Simulation summary

revM06 run on Cu2ZnSiS2Se2 (space group Fmm2, orthorhombic), pressure: 8 GPa finished: computed minimum direct energy gap = 4.028 eV
HSE06 run on BaPbTe2 (space group P4/mmm, tetragonal) finished: computed minimum direct energy gap = 1.711 eV